First-principles data

With r2SCAN+U, we obtain for a La3CuO6(001) slab (space group P2/m) a surface energy of 1.0 J/m2.

Calculations on a Ga2AlN3(101) slab (space group I-4m2) with r2SCAN (remark: may be polar) yield a surface energy of 2.8 J/m2.

Calculations on the (10-12) surface of Mg2Mo3O8 (space group P63mc) with r2SCAN+U (remark: may be polar) yield a surface energy of 1.5 J/m2.

With r2SCAN, we obtain for a Zn3Ga2Sn2SiN8(120) slab (space group Pc) (remark: may be polar) a surface energy of 1.7 J/m2.

With r2SCAN, we obtain for an ordered AgCd2InTe0.25Se3.75(010) slab (space group Pm) a surface energy of 0.3 J/m2.

Calculations on the (100) surface of Fe4Co (space group I4/mmm) with r2SCAN yield a surface energy of 2.7 J/m2.

Calculations on the (221) surface of PaAl3 (space group Pm-3m) with r2SCAN yield a surface energy of 1.5 J/m2.

With r2SCAN, we obtain for a KGaTe2(110) slab (space group I4/mcm) a surface energy of 0.2 J/m2.

Calculations on the (11-1) surface of BiInO4 (space group P2/c) with r2SCAN yield a surface energy of 1.1 J/m2.

Calculations on a K2Pt8P(160) slab (space group Amm2) with r2SCAN yield a surface energy of 1.1 J/m2.

Calculations on a Mo2N3(10-10) slab (space group P6_3/mcm) with r2SCAN yield a surface energy of 1.9 J/m2.

Calculations on a CaPoO3(01-12) slab (space group R-3) with r2SCAN yield a surface energy of 0.5 J/m2.

Calculations on a Ta3Co3GaSiAs(101) slab (space group P2_12_12_1) (NM calculation) with r2SCAN yield a surface energy of 2.5 J/m2.

Calculations on a Mg8Rh5(110) slab (space group Fd-3m) with r2SCAN yield a surface energy of 1.3 J/m2.

Calculations on a ScNi3(021) slab (space group Cmcm) with r2SCAN yield a surface energy of 2.1 J/m2.

Calculations on the (010) surface of CaMgCdTe3 (space group Cc) with r2SCAN+rVV10 yield a surface energy of 0.4 J/m2.

Calculations on the (021) surface plane of (CO2)(TeF6) (space group Cmmm) with r2SCAN+rVV10 yield a surface energy of 0.1 J/m2.

With r2SCAN, we obtain for a Fe5Co6Si(011) slab (space group Immm) a surface energy of 2.8 J/m2.

With r2SCAN, we obtain for a Cu3NiO6(221) slab (space group Cmmm) a surface energy of 1.0 J/m2.

With r2SCAN, we obtain for the (310) surface of Fe2Al2Ge (space group C2/m) a surface energy of 1.4 J/m2.

With r2SCAN, we obtain for a NbWC(01-12) slab (space group P3m1) a surface energy of 2.8 J/m2.

Calculations on a fct iron platinum(102) slab with r2SCAN yield a surface energy of 2.2 J/m2.

With r2SCAN+rVV10, we obtain for a PbLu6Bi9Te24(001) slab (space group Cm) a surface energy of 0.2 J/m2.

Calculations on the (10-11) surface of La5Sn3C (space group P63/mcm) with r2SCAN yield a surface energy of 0.8 J/m2.